| formula | space group | functional | result |
|---|---|---|---|
| C₉H₈BrNO₂ | P1̄ | r²SCAN+rVV10 | electron mass (along [10−1]) 3.3 m_e; electron mass (along b) 6.2 m_e |
| YAu₂ZnGa | I4̄m2 | r²SCAN | interband ε2 (3 eV) 12; interband ε2 (5 eV) 6.5 |
| SrZrSb₂ | R3̄m | r²SCAN+rVV10 | resistivity times mean free path along worst axis 74.7 ×10⁻¹⁶ Ω m² |
| BaAsH | P2₁/m | r²SCAN+rVV10 | energy above hull 0.0 meV/atom; cohesive energy 3.45 eV/atom; density 4.55 g/cm³ |
| Sm2SnS5 | Pbam | r²SCAN | electrons per atom (filled shells, Sm 5d) 1.8; electrons per atom (filled shells, Sn 5s) 1.2; band centre from the valence band top (filled shells, Sn 5s) -8.19 eV; electrons per atom (filled shells, Sn 5p) 1.9; electrons per atom (filled shells, S 3p) 4.7; band centre from the valence band top (filled shells, S 3p) -2.59 eV |
| CaAgAu₄In₂ | R3̄m | r²SCAN | formation energy -0.37 eV/atom |
| Ni₂Pt₉Zn | P4/mmm | r²SCAN | states at the Fermi level per eV per atom of its element (Ni 3d) 1.76; states at the Fermi level per eV per atom of its element (Pt 5d) 0.91; states at the Fermi level per eV per atom of its element (Zn 3d) 0.010 |
| AsP₃ | Cm | r²SCAN+rVV10 | volume 20.7 Å³/atom |
| Ba₃YMnS₆ | R3̄c | r²SCAN+rVV10 | field gradient Vzz (Ba) 5.89 ×10²¹ V/m²; field gradient's asymmetry (Ba) 0.88; quadrupole coupling size (Ba) 33.6 MHz; highest NQR line (Ba) 18.8 MHz; field gradient Vzz (Y) -8.59 ×10²¹ V/m²; field gradient's asymmetry (Y) 0.00 |
| CuMoO3F2 | P21/m | r²SCAN shifted to the HSE06 gap | onset of direct absorption at 1 per μm 4.33 eV; computed onset above band gap 0.21 eV; onset of direct absorption at 10 per μm 4.65 eV; direct absorption at 589 nm 0.00 per μm; efficiency of an ideal solar cell 0.5 μm thick by direct absorption 0.0 % |
| CaMnSn | P4/nmm | r²SCAN | magnetic moment 0.00 μB/atom |
| YScIr₂Ge₄ | Immm | r²SCAN | elastic constant (C44) 70.2 GPa; elastic constant (C55) 39.6 GPa; elastic constant (C66) 55.3 GPa |
| TlCu4F7 | Immm | r²SCAN+U | formation energy -1.64 eV/atom |
| PbFeBr₅ | C2/c | r²SCAN+U+rVV10 | nearest neighbours (Fe–Br) 2.36 Å; nearest neighbours (Pb–Br) 2.90 Å |
| Tl6WO12 | R-3 | r²SCAN | mean Bader charge (Tl) 1.67 e; mean Bader charge (W) 3.15 e; mean Bader charge (O) -1.10 e |
| Ba3NiO5 | I4/mcm | HSE | computed band gap 0.27 eV |
| CoNb₃(PO₄)₆ | P1 | HSE | computed band gap 3.31 eV |
| La₂Mg₃In₄ | Cmce | r²SCAN | colour CIELAB (L*) 83; colour CIELAB (a*) 0.00; colour CIELAB (b*) 4; colour CIELAB (C*) 4 |
| PdAu₂ | R3̄m | r²SCAN | permittivity at 633 nm (ε1) -10; permittivity at 633 nm (ε2) 15 |
| NaPbBiS₃ | P2₁/m | r²SCAN+rVV10 | electron mass (along b) 0.20 m_e; electron mass (along a) 0.21 m_e; electron mass (along c) 8.0 m_e |
| Li₃AlN₂ | Ia3̄ | r²SCAN | electron effective mass 0.41 m_e |
| Hg₃RuO₂F₆ | P3̄m1 | r²SCAN+rVV10 | energy above hull 104 meV/atom; cohesive energy 3.11 eV/atom; density 7.05 g/cm³; formation energy with spin-orbit coupling -1.437 eV/atom |
| Mn₂SnS₆ | C2/m | r²SCAN+rVV10 | elastic constant (C44) 47.1 GPa; elastic constant (C55) 31.0 GPa; elastic constant (C66) 17.8 GPa; elastic constant (C15) 13.0 GPa; elastic constant (C25) 4.4 GPa; elastic constant (C35) 38.0 GPa |
| Mg₂Al₃B₁₀ | P6/mmm | r²SCAN | bulk modulus 183 GPa |